First-principles data

compound; system; method; remark; Ni 2p3/2 CLS relative to the substrate component [eV]; Ni 2p3/2 CLS in the initial-state approximation, relative to the substrate peak [eV]; Ni 2p3/2 XPS shift due to final-state effects, measured from the substrate's own peak [eV]
bare Pnma-NiSi(010) (shortest cell edge along b); "surface Ni atom (bonded to 4 Si, and to S of the adsorbate; 0.2 Å above the adsorbate-free surface's top heavy atom) beside intact adsorbed SO2, surface concentration Γ = 0.89 nm⁻²"; r2SCAN ΔSCF on r2SCAN+rVV10 geometries; "its lab check passed, but had no case like this; the thin slab distorts; the surface is metastable, as it has a lower form"; -0.57; -0.49; -0.08
Ni(111) (clean surface); "surface Ni atom (bonded to H and 9 Ni; level with the adsorbate-free surface's top heavy atom; one of 2 alike) beside the adsorbed product of the step SiH4 → SiH3* + H*, surface concentration Γ = 1.20 nm⁻²"; r2SCAN ΔSCF on r2SCAN+rVV10 geometries; "its lab check passed, but had no case like this; the product may have lower forms; about the mean of a spin-split line"; -0.22; -0.36; 0.14